Simulation summary

RPBE + transition-state theory with r2SCAN vibrations predicts that the Si-site vacancy at the Si/W-terminated (110) facet of WSi2 (C11b) (bulk-truncated surface) (remark: the same calculation in r2SCAN missed its lab check on pure metals' adatoms; this ideal face wouldn't be stable in equilibrium; may not be converged with the cell's size) has a decimal logarithm of the thickness-weighted surface mass diffusivity δD in cm³/s at 100 °C, across [-110], in the stoichiometric crystal of -34.2, a decimal logarithm of the thickness-weighted surface mass diffusivity δD in cm³/s at 300 °C, across [-110], in the stoichiometric crystal of -25.7 and a decimal logarithm of the thickness-weighted surface mass diffusivity δD in cm³/s at 400 °C, across [-110], in the stoichiometric crystal of -23.4.